Calculated properties

Formula & Case & Method & Remark & ΔE_TS relative to the clean surface (gas-phase reference for both) [eV] \\
\hline
reaction Ru(tmm)* → Ru(CH2C(CH)CH2)* + H* on Ru(0001) precovered with 11.8 O per nm² & 1.02 nm² cell, tmm: trimethylenemethane & optB88-vdW//rev-vdW-DF2 & the same calculation in rev-vdW-DF2 missed its lab check on clean surfaces' barriers; the layer rearranges into a higher form than its reference, and a lower one may exist; it binds differently on the clean surface & 2.41 \\
the reaction MoCl5* → MoCl4* + Cl* on Mo(110) precovered with 10.7 NH per nm² & 1.12 nm² cell & r2SCAN+rVV10//rev-vdW-DF2 & the same calculation in rev-vdW-DF2 missed its lab check on clean surfaces' barriers; the barrier may be too high, as the path starts above the reactants' lowest state; the layer rearranges into a higher form than its reference, and a lower one may exist; the clean surface's value is doubtful & 4.72 \\